Task: estimate the HSEsol result for a neutral vanadium antisite on the Mo site (next to 1 V and 7 W) in orthorhombic VW5Mo6 in Immm (cell size N_atoms = 24).
Answer: N(E) within ~0.4 eV of E_F 0.367 states/eV per atom

Task: estimate the DFT-r2SCAN result for a neutral Ga antisite on the Hf site in hexagonal Hf3Zr7Ga3Sb3 in P-62m (cell size N_atoms = 32).
Answer: N(E) within ~0.4 eV of E_F 0.596 states/eV per atom

Q: What does DFT-PBEsol give for a neutral vacant Pd site (site 3 of 3) in tetragonal Ca4RhPd3 in P4/mmm (cell size N_atoms = 32)?
A: The N(E) within ~0.4 eV of E_F is 0.404 states/eV per atom.

Q: What does DFT-r2SCAN give for an Al substitutional on Ga in monoclinic Y2GaSnGe in P21/m (1-in-6 replacement)?
A: The N(E) within ~0.4 eV of E_F is 0.478 states/eV per atom.